Computed values

Compound; System; Functional; Remark; Result
amorphous Al₂O₃ surface bearing 7.2 OH groups per nm²; "reaction [C3H7O]* + MoO2Cl2 → Cl* + [C3H7O]MoO2Cl at a full inhibitor layer of isopropanol (bound by iPrOH + OH* → C3H7O* + H2O; 3.6 per nm²), 1.11 nm² cell, gas at 10 Pa"; transition-state theory on ωB97M-V//r²SCAN+rVV10; "not checked against measurements; from a constrained structure, not a true saddle; one patch of a glass that a learned potential made; the constraint may raise the top; the slab has a lower form; the true top may be higher; with estimated vibrations"; "base-10 logarithm of the per-site net rate in s⁻¹ at 250 °C, assuming no competing reactions 0.1; base-10 logarithm of the per-site net rate in s⁻¹ at 400 °C, assuming no competing reactions -0.3; base-10 logarithm of the per-site net rate in s⁻¹ at 550 °C, assuming no competing reactions -0.4"
clean (2 × 1) Si(001) surface; band of the twist of BH2 bonded to two Ge (one mode per cell) at the reacting site after the step BH3(g) → BH2* + H* (at the two atoms of one dimer (bare Ge and bare Ge)), 2.4 nm² cell; DFT-PBEsol; "not checked against measurements; the product may have lower forms; rough, from few k-points"; absolute IR intensity A per cell (E ∥ surface, both directions summed) 73 km/mol
near-interface H interstitial at coherently strained Al₀.₂₅Ga₀.₇₅N on GaN(0001); 5.0 Å into the Al0.25Ga0.75N from interface 1, the Ga face, (0001), of GaN against Al0.25Ga0.75N, bonded to 1 N at charge +1, bonded to 1 Al + 2 Ga at charge -1; HISS; "one site in one model; a metastable level in HSE06; the same calculation in HSE06 missed its lab check"; energy of the 0/-1 transition level relative to the valence-band edge of GaN 2.35 eV
free-standing wurtzite (P6_3mc) ZnO(112̄0) slab with 10 cation layers; with 1 H2O taken up on each face per 29 Å² cell; r²SCAN+rVV10; not checked against measurements; "in-plane surface stress τ in the direction of the 5.20 Å cell vector (positive in tension) 0.36 N/m; surface stress in the in-plane direction orthogonal to the 5.20 Å edge of the surface cell (positive values tensile) 1.00 N/m; magnitude of the shear component of the surface stress along the 5.20 Å axis 0.00 N/m"
polar orthorhombic Hf₀.₅Zr₀.₅O₂ (space group 29) with cation-site Sm at 12.5% and compensating O vacancies on 3.12% of the O sublattice; stress-free, one quasi-random Hf14Zr14Sm4O62 cell, single domain, axis 1 the long one and 3 along the polarization as counted from fluorite; hybrid DFT (HSE06); "not checked against measurements; the polar phase is strongly distorted; functionals disagree widely"; stress-form piezoelectric constant (e33) 0.10 C/m2
metal-ferroelectric-metal stack of (001)-oriented P4mm BaTiO₃ and Ag(001) electrodes at zero bias; 16 cation planes thick, ending in TiO2 below and BaO above, fcc Ag strained to fit the film, abrupt single-domain model, polarized toward the top interface, reached by spontaneous reversal from the opposite polarity; r²SCAN+rVV10; "the same calculation in HSE06 missed its lab check; carriers spilled into the film in r2SCAN+rVV10, so barriers and fields reflect a pinned band edge, not the interface"; "Φ_n (P pointing away from the interface) -0.10 eV; n-type SBH (polarization into the interface) -0.08 eV; hole barrier Φ_h at the interface with negative bound polarization charge 2.33 eV; hole barrier height for polarization directed toward the interface 2.30 eV"
the aqueous cleavage of the Si-O bond of Si(OCH3)2(CH2OC(O)(CH2CH2CH3))-OCH3 by acid hydrolysis with H3O⁺; 3 further explicit waters, etchant at 1 mol/L, associative path; ωB97M-V/SMD//B3LYP-D4; "this method missed its lab check; probably too high, as the hydronium must stay beside the bond"; "gas-phase electronic contribution to ΔG‡ at 25 °C -84.5 kJ mol⁻¹; contribution of implicit solvation to the free energy of activation at 25 °C 72.5 kJ mol⁻¹; zero-point energy contribution to the Gibbs free energy of activation at 25 °C 13.7 kJ mol⁻¹; thermal enthalpy contribution to ΔG‡ at 25 °C -6.1 kJ mol⁻¹; entropic component of the activation free energy (−TΔS, 25 °C) 71.1 kJ mol⁻¹"
isolated Ir adatom on Ag(111); unreacted with the surface; r²SCAN+rVV10; this method missed its lab check; adatom binding energy E_b, free-atom reference (positive = bound) 3.28 eV
Ga₂O₃ with an amorphous structure; O atom (bonded to 3 Ga at 1.85 to 2.03 Å), defect-free, quenched sample 3; HSE06 on r²SCAN geometries; "such values missed their lab check; a learned potential made the glass"; C_Q(¹⁷O) 5.39 MHz
C₂H₂O₂S²⁻ coordination to aqueous [Cu(H₂O)₄]⁺ forming [Cu(C₂H₂O₂S)(H₂O)₂]⁻ with loss of 2 H₂O; ligand, in any protonation state: thioglycolate; ωB97M-V/SMD//B3LYP-D4 with 12 explicit outer waters; "this method missed its lab check; the method's mean absolute error on like measurements is 1.8 log units"; "log10 K_assoc at T = 25 °C 11.5; standard reaction free energy ΔG° at 25 °C -65.5 kJ mol⁻¹"
cubic Y₂O₃; V_Y-mediated Ge_Y diffusion, path: the lowest for long-range travel, charge -2; DFT (r2SCAN); "a rival form or path lies close; not checked against measurements"; "E_m(ΔV/V_0 = -1.5%, hydrostatic strain) 2.525 eV; E_m(ΔV/V_0 = +1.5%, hydrostatic strain) 2.582 eV; activation energy for migration in the most favorable orientation, (001) biaxial strain of -2% 2.382 eV; activation energy for migration in the most favorable orientation, uniaxially stressed along [110] to -1% strain 2.505 eV; activation energy for migration in the most favorable orientation, uniaxially stressed along [110] to +1% strain 2.518 eV"
porous OSG low-k dielectric (SiCOH) with Si:CH3 = 3:2 (represented by Si₂₇C₁₈O₄₅H₅₄); reaction Si-O + HBr → Si-Br + H-O of one molecule with one Si-O bond, at one 1.62 Å bond picked as typical, with the attacked Si bonded to 3 O and 1 C, and the leaving O to 2 Si at an angle of 141° to the bond; r²SCAN+rVV10; "this method missed its lab check on reaction energies; the glass is a bond-switching model"; "reaction Gibbs energy at 25 °C and 1 bar partial pressure of each gas 0.93 eV; reaction Gibbs energy at 400 °C and 1 bar partial pressure of each gas 1.47 eV; reaction Gibbs energy at 900 °C and 1 bar partial pressure of each gas 2.15 eV"